DFT results

crystal, space group, method, result
Ga2 La1 Mg1 Pd2, P-3m1, DFT (r2SCAN), K0 88 GPa
V12CoSi3, Pmmm, DFT (r2SCAN), G-modulus 107 GPa; Young's modulus 274 GPa; Poisson's ratio (μ) 0.28; mass density 6.20 g/cm^3; bulk modulus B 212 GPa; universal anisotropy index (5G_V/GR + KV/KR − 6) 0.07
Br8 Cu1 Mn3, C2/m, r2SCAN+U+rVV10, mean Bader atomic volume of copper 11.8 Å³; mean Bader atomic volume of manganese 12.0 Å³; mean Bader atomic volume of bromine 33.2 Å³
Ag1 Cl6 Mn1 Tl2, I4/m, r2SCAN+U+rVV10, EF-referenced center of mass of the occupied Mn 3d partial DOS -3.73 eV; Cl 3p PDOS per atom integrated over occupied states 5.5; EF-referenced center of mass of the occupied Cl 3p partial DOS -2.68 eV
Na2CePuSe4, P2/m, r2SCAN+rVV10, volume per atom 26.9 A^3/atom
C4H8AsOPS2, P-1, r2SCAN+rVV10, As 4p PDOS per atom integrated over occupied states 2.7; centre of gravity of the occupied As 4p states with respect to the top of the valence band -2.63 eV; P 3p PDOS per atom integrated over occupied states 1.9; centre of gravity of the occupied P 3p states with respect to the top of the valence band -4.84 eV; O 2p PDOS per atom integrated over occupied states 4.9; centre of gravity of the occupied O 2p states with respect to the top of the valence band -2.88 eV
In2Te3, C2/m, r2SCAN+rVV10, mdh* 1.5 m0; effective density of states for holes at T = 300 K 4.4e+19 per cm³; splitting of the top two valence bands 0.00 eV
C10H14Cl2N4O7P2, C2/c, r2SCAN+rVV10, average net Bader charge per C atom 0.35 e; average net Bader charge per H atom 0.38 e; average net Bader charge per P atom 3.87 e; average net Bader charge per O atom -1.54 e; average net Bader charge per N atom -1.36 e; average net Bader charge per Cl atom -0.22 e
Br8 Cd2 Cs3 K1, P-3m1, r2SCAN+rVV10, dNN(Cd–Br) 2.52 Å; dNN(K–Br) 3.07 Å; dNN(Cs–Br) 3.42 Å
Mg1 O6 Pa1 U1, P-31c, DFT (r2SCAN), volume per atom 13.5 A^3/atom
Fe2RhPt4Cu, P4mm, DFT (r2SCAN), DOS at the Fermi level (SOC included) 0.62 per eV per atom; E_coh (SOC) 5.09 eV per atom
As1 Bi3 Te3, P21/m, r2SCAN+rVV10, As 4p PDOS per atom integrated over occupied states 3.7; centre of gravity of the occupied As 4p states with respect to the top of the valence band -2.59 eV; Te 5s PDOS per atom integrated over occupied states 1.9; centre of gravity of the occupied Te 5s states with respect to the top of the valence band -10.55 eV; Te 5p PDOS per atom integrated over occupied states 4.3; centre of gravity of the occupied Te 5p states with respect to the top of the valence band -2.04 eV
Mn1 O6 Rb1 W1 Y1, P21, r2SCAN+U shifted to the HSE06 gap, index of refraction at 589 nm almost perpendicular to the ab-plane 2.01; index of refraction at 4° to the a-axis for a wavelength of 589 nm 2.11; index of refraction for b-polarized light (589 nm) 2.13
Ba2 Li2 O6 Te1, R-3m, DFT (r2SCAN), splitting of the top two valence bands 0.03 eV
C16H16N4OS, P-1, r2SCAN+rVV10, mean Bader atomic volume of carbon 9.6 Å³; mean Bader atomic volume of hydrogen 6.2 Å³; mean Bader atomic volume of oxygen 14.5 Å³; mean Bader atomic volume of nitrogen 14.7 Å³; mean Bader atomic volume of sulfur 31.4 Å³
Mg2 Sc3 Zr2, Cmmm, DFT (r2SCAN), Sc 3d PDOS per atom integrated over occupied states 1.9; EF-referenced center of mass of the occupied Sc 3d partial DOS -1.01 eV; Zr 4d PDOS per atom integrated over occupied states 3.4; EF-referenced center of mass of the occupied Zr 4d partial DOS -1.33 eV
K1 Mn1 Na1 O2, Cccm, DFT (r2SCAN), AFM–PM transition temperature TN 244 K; TMF 755 K; Weiss temperature -752 K; bandwidth of the spin-wave dispersion 77 meV; maximum magnon velocity 27 km s⁻¹
C17H15ClO3S, P-1, r2SCAN+rVV10, S 3p PDOS per atom integrated over occupied states 1.7; centre of gravity of the occupied S 3p states with respect to the top of the valence band -7.40 eV; Cl 3p PDOS per atom integrated over occupied states 5.1; centre of gravity of the occupied Cl 3p states with respect to the top of the valence band -3.19 eV
Al1 B8 Hf2 Ta1, P6/mmm, DFT (r2SCAN), dNN(B–B) 1.78 Å; dNN(Al–B) 2.40 Å; dNN(Ta–B) 2.43 Å; dNN(Hf–B) 2.47 Å
Ge1 Mg8 Pt2, C2/m, DFT (r2SCAN), L* 84; CIELAB a* 0.00; b* (CIELAB color) 0.00; CIELAB chroma 0.00
Ca1 O3 Si1, P21/c, DFT (r2SCAN), Si 3p PDOS per atom integrated over occupied states 0.9; centre of gravity of the occupied Si 3p states with respect to the top of the valence band -4.13 eV; O 2p PDOS per atom integrated over occupied states 5.2; centre of gravity of the occupied O 2p states with respect to the top of the valence band -2.27 eV
Y3 Zn1, Immm, DFT (r2SCAN), net magnetization 0.00 μB/atom
LaY2MgO, P4/mmm, DFT (r2SCAN), electric field gradient Vzz at Mg -0.23 ×10²¹ V/m²; (Vxx − Vyy)/Vzz at the Mg site 0.00; size of the Mg NMR quadrupolar coupling CQ 1.13 MHz; maximum magnesium nuclear quadrupole resonance (NQR) frequency 0.338 MHz; electric field gradient Vzz at O -1.19 ×10²¹ V/m²; (Vxx − Vyy)/Vzz at the O site 0.00
Ce1 O1 Se2 V1, C2/m, DFT (r2SCAN), volume per atom 18.7 A^3/atom